First-principles data

formula, space group, case, experiment, functional, remark, result
Cs2KRbMg2Cd2Sb4, Fmm2, -1.2% uniaxial strain along [100], -, LAK, -, m_h* (harmonic average over directions) 0.409 m0
BaAl4O7, C2/c, -, -, r2SCAN-L, doubtful, m_h* (harmonic average over directions) 1.878 m0
CF4, Cmc2_1, -, -, r2SCAN+D3(BJ), doubtful, m_h* (harmonic average over directions) 7.937 m0
Na3Ba3As2Bi, P-62m, pressure: 3 GPa, -, GGA-PBEsol, -, m_h* (harmonic average over directions) 0.229 m0
SnC2N2Se2, P-1, at 1 GPa, -, vdW-DF, doubtful, m_h* (harmonic average over directions) 0.628 m0
3R-Lu2CCl2, -, "[1-100] axis strained by +2%, remaining dimensions unchanged", -, rev-vdW-DF2, doubtful, m_h* (harmonic average over directions) 0.948 m0
Se, C2/c, "(001)-plane biaxial strain: +1%, cell clamped out of plane", "unstrained Se (trigonal, P3121): hole mass = 1.4 m_e (density-of-states)", rev-vdW-DF2, -, m_h* (harmonic average over directions) 1.024 m0; strain energy 0.461 meV/atom; mean biaxial stress (tension positive) 0.350 GPa
monoclinic benzene (C6H6), P21/c, at 2 GPa, -, DFT-LDA, doubtful, m_h* (harmonic average over directions) 1.856 m0
K5AuAs2, R-3m, -, -, TASK, doubtful, m_h* (harmonic average over directions) 3.170 m0
In3GaSe3S, Cm, under biaxial strain of +1% in the (100) plane, -, DFT-LDA, -, m_h* (harmonic average over directions) 0.150 m0
GeH3Cl, Cmc21, at 4 GPa, -, HSE06+D3, doubtful, m_h* (harmonic average over directions) 0.968 m0
CdSiP2, I-42d, "-2.4% uniaxial strain along [110], other dimensions held", "unstrained CdSiP2 (chalcopyrite, I-42d): hole mass = 0.7 m_e", WC, -, m_h* (harmonic average over directions) 0.279 m0